Computed values

At the PBEsol level, YZnPb (space group F-43m) shows a density of states within about 0.2 eV of the Fermi level of 0.606 states/eV per atom, a mean Fermi velocity of 5.697 10⁵ m/s, a shear modulus (Hill average) of 16.37 GPa, a Young's modulus (Hill average) of 44.86 GPa, an elastic constant C11 of 92.85 GPa and an elastic constant C12 of 40.09 GPa.

According to optB88-vdW, L12 ZrAl3 (space group Pm-3m) has a density of states within about 0.2 eV of the Fermi level of 0.439 states/eV per atom and a mean Fermi velocity of 7.544 10⁵ m/s.